Computed values

Q: What does DFT (r2SCAN) give for cleavage fracture on a (100) plane decorated with Sb_Cu substitutional defects in cubic Cu (Fm-3m) (Γ_Sb = 3.92 nm⁻² (1 per 4 primitive 2D cells), cell charge q = 0, cleavage between atomic planes spaced by 1.79 Å, pre-cleavage state with Sb in the host) (remark: estimated from the stress that remains)?
A: The expansion perpendicular to the sheet is 0.35 Å.